Calculated properties

- a-InGaZnO4 (cooling rate 3 K/ps), O atom (of a hydroxyl; neighbours Zn at 1.97 Å (which has 4 O), In at 2.12 Å (6 O); H at 0.971 Å; 0.97 Å from the defect) at interstitial H (charge +1; as a hydroxyl; nearest metals Zn at 2.4 Å, In at 2.7 Å, Zn at 2.9 Å, Ga at 3.0 Å and Zn at 3.0 Å): r2SCAN with a full core hole (remark: such values missed their lab check; a learned potential made the glass; includes a lasting rearrangement of the glass) O K-edge onset energy relative to that of the same atom in the defect-free cell 1.54 eV, O K-edge NEXAFS centroid shift referenced to the same atom without the defect 0.83 eV
- In2O3 in the amorphous phase, O atom (of a hydroxyl; neighbours In at 2.25 Å (which has 5 O), In at 2.30 Å (6 O), In at 2.35 Å (6 O); H at 0.996 Å; 1.0 Å from the defect) at interstitial H (charge +1; as a hydroxyl; nearest metals In at 2.6 Å, In at 2.6 Å, In at 2.9 Å, In at 3.0 Å and In at 3.2 Å): r2SCAN with a full core hole (remark: such values missed their lab check; a learned potential made the glass) O K-edge onset energy relative to that of the same atom in the defect-free cell 1.95 eV, O K-edge NEXAFS centroid shift referenced to the same atom without the defect 1.18 eV
- a-In–Ga–Zn–O with cation ratio In:Ga:Zn = 4:2:3, O atom (neighbours Zn at 2.05 Å (which has 4 O), In at 2.14 Å (5 O), In at 2.17 Å (6 O), In at 2.27 Å (5 O); 2.54 Å from the defect) at an O vacancy (charge 0; the missing O was bonded to 3 In and 1 Zn; nearest metals In at 1.7 Å, In at 2.1 Å, Zn at 2.4 Å, In at 2.7 Å and Zn at 3.1 Å): r2SCAN with half a core hole (remark: such values missed their lab check; a learned potential made the glass; it may ionize in a larger cell) O K-edge onset energy relative to that of the same atom in the defect-free cell -0.29 eV, O K-edge NEXAFS centroid shift referenced to the same atom without the defect -0.01 eV
- a-In–Ga–Zn–O with cation ratio In:Ga:Zn = 2:1:1, O atom (neighbours Zn at 1.95 Å (which has 4 O), Zn at 2.01 Å (4 O), In at 2.04 Å (4 O), Zn at 2.34 Å (5 O); 3.06 Å from the defect) at an O vacancy (charge 0; the missing O was bonded to 3 In and 1 Zn; nearest metals Zn at 1.7 Å, In at 2.1 Å, In at 2.1 Å, In at 2.6 Å and In at 3.5 Å): r2SCAN with half a core hole (remark: such values missed their lab check; a learned potential made the glass) O K-edge onset energy relative to that of the same atom in the defect-free cell -0.13 eV, O K-edge NEXAFS centroid shift referenced to the same atom without the defect 0.02 eV
- a-In–Ga–Zn–O with cation ratio In:Ga:Zn = 1:2:1, O atom (neighbours Ga at 1.92 Å (which has 4 O), Zn at 1.99 Å (4 O), Ga at 2.06 Å (3 O), In at 2.39 Å (6 O); 3.6 Å from the defect) at an O vacancy (charge 0; the missing O was bonded to 3 Ga; nearest metals Ga at 1.6 Å, Ga at 1.8 Å, Ga at 2.4 Å, Zn at 2.7 Å and Ga at 3.5 Å): LAK with a full core hole on r2SCAN geometries (remark: such values missed their lab check; a learned potential made the glass) O K-edge onset energy relative to that of the same atom in the defect-free cell 0.24 eV, O K-edge NEXAFS centroid shift referenced to the same atom without the defect -0.19 eV
- amorphous In-Ga-O with In:Ga = 1:1, O atom (neighbours In at 2.09 Å (which has 5 O), In at 2.09 Å (5 O), In at 2.15 Å (6 O); 2.42 Å from the defect) at an O vacancy (charge +2; the missing O was bonded to 3 In and 1 Ga; nearest metals Ga at 2.0 Å, In at 2.3 Å, In at 2.5 Å, In at 2.7 Å and In at 3.3 Å): r2SCAN with half a core hole (remark: such values missed their lab check; a learned potential made the glass) O K-edge onset energy relative to that of the same atom in the defect-free cell -0.23 eV, O K-edge NEXAFS centroid shift referenced to the same atom without the defect -0.26 eV
- amorphous In-Ga-Zn oxide (In:Ga:Zn = 4:1:1), O atom (neighbours Ga at 1.82 Å (which has 4 O), Zn at 1.85 Å (4 O), In at 2.22 Å (4 O); 3.37 Å from the defect) at an O vacancy (charge 0; the missing O was bonded to 3 In and 1 Ga; nearest metals Ga at 1.5 Å, In at 1.8 Å, In at 2.3 Å, In at 2.8 Å and In at 3.8 Å): LAK with a full core hole on r2SCAN geometries (remark: such values missed their lab check; a learned potential made the glass) O K-edge onset energy relative to that of the same atom in the defect-free cell -0.22 eV, O K-edge NEXAFS centroid shift referenced to the same atom without the defect 0.08 eV
- amorphous In-Zn oxide (In:Zn = 1:3), O atom (of a hydroxyl; neighbours Zn at 1.98 Å (which has 4 O), Zn at 2.05 Å (4 O), Zn at 2.21 Å (4 O); H at 0.969 Å; 0.97 Å from the defect) at interstitial H (charge +1; as a hydroxyl; nearest metals Zn at 2.4 Å, Zn at 2.4 Å, Zn at 2.5 Å, Zn at 2.9 Å and Zn at 2.9 Å): LAK with a full core hole on r2SCAN geometries (remark: such values missed their lab check; a learned potential made the glass) O K-edge onset energy relative to that of the same atom in the defect-free cell 1.80 eV, O K-edge NEXAFS centroid shift referenced to the same atom without the defect 0.43 eV
- a-In–Ga–Zn–O with cation ratio In:Ga:Zn = 5:1:6, O atom (of a hydroxyl; neighbours In at 2.14 Å (which has 5 O), In at 2.20 Å (6 O), Zn at 2.47 Å (5 O); H at 0.994 Å; 0.99 Å from the defect) at interstitial H (charge +1; as a hydroxyl; nearest metals In at 2.5 Å, In at 2.7 Å, In at 2.7 Å, Zn at 2.8 Å and Zn at 3.0 Å): r2SCAN with half a core hole (remark: such values missed their lab check; a learned potential made the glass) O K-edge onset energy relative to that of the same atom in the defect-free cell 1.79 eV, O K-edge NEXAFS centroid shift referenced to the same atom without the defect 1.86 eV
- a-In–Ga–Zn–O with cation ratio In:Ga:Zn = 2:1:2, O atom (of a hydroxyl; neighbours Zn at 1.97 Å (which has 5 O), In at 2.25 Å (6 O); H at 0.983 Å; 0.98 Å from the defect) at interstitial H (charge +1; as a hydroxyl; nearest metals Ga at 2.3 Å, Zn at 2.5 Å, In at 2.5 Å, Ga at 2.6 Å and Zn at 2.9 Å): r2SCAN with a full core hole (remark: such values missed their lab check; a learned potential made the glass) O K-edge onset energy relative to that of the same atom in the defect-free cell 1.71 eV, O K-edge NEXAFS centroid shift referenced to the same atom without the defect 0.84 eV